| crystal | symmetry | system | lab value | functional | remark | result |
|---|---|---|---|---|---|---|
| TaPtSi | F-43m | lattice fixed to that of TaNiSi | - | MS2 | - | density of electronic states g(E) within roughly 0.2 eV on either side of the Fermi level 0.930 states/eV per atom; ⟨v<sub>F</sub>⟩ 3.335 10⁵ m/s |
| α-SeBr | - | (010) plane strained biaxially by +0.8% | - | rev-vdW-DF2 | - | calculated E<sub>g</sub> (direct) 1.321 eV |
| 15R-ZnS | - | - | - | WC | doubtful: it includes the strain energy of another functional's geometry | relative energy E<sub>rel</sub> vs. the P63mc (form 1) polymorph -0.13 meV atom⁻¹ |
| Fe2 In1 Tm1 | No. 225 | - | - | MACE-MPA-0 (machine-learned potential) | - | B<sub>0</sub> 78 GPa |
| WC-type TaN | - | - | TaN (phase not stated): formation enthalpy = -252 kJ/mol (298 K) | MACE-MPA-0 (machine-learned potential) | - | formation enthalpy -1.10 eV per atom |
| ordered Hf<sub>0.25</sub>Ti<sub>0.75</sub>Si | Pm | (001) plane strained biaxially by -4.5% | - | PBE | - | distance from silicon to the furthest atom in its first coordination sphere 2.881 angstrom; perpendicular strain ε<sub>⊥</sub> along the (001) normal 4.541 % |
| Al3Cu | Pm-3m | - | - | PBE | - | volume 15.1 Å³/atom |
| CdHgZnTe<sub>3</sub> | Imm2 | - | - | Stillinger-Weber (force field) | - | Voigt–Reuss–Hill shear modulus 17.77 GPa; polycrystalline Young's modulus (Hill) 47.21 GPa; Poisson's ratio from the Hill-averaged bulk and shear moduli 0.328; longitudinal sound velocity v<sub>l</sub> (polycrystalline) 3.244 km/s; transverse acoustic velocity v<sub>T</sub> in polycrystalline form 1.641 km/s; Debye characteristic temperature from elastic data 172.7 K |
| InAl<sub>2</sub>Sb<sub>3</sub> | P1 | +4.5% uniaxial deformation along [001] | - | r2SCAN | - | hole effective mass m<sub>h</sub>* harmonically averaged over directions 0.134 m_0; E(ε) − E(0) 14.96 meV atom⁻¹; longitudinal stress in uniaxial tension (+) or compression (−) 3.378 GPa |
| HfMoN2 | P-3m1 | - | - | RPBE | - | volume 11.2 Å³/atom |
| WMoO6 | P4mm | +1.2% biaxial strain in the (001) plane | - | PET-OMat-S (machine-learned potential) | - | volume 14.5 Å³/atom |
| BaCaFe<sub>4</sub>O<sub>7</sub> | Cc | - | - | r2SCAN | - | maximum site-projected spin moment 3.880 μB |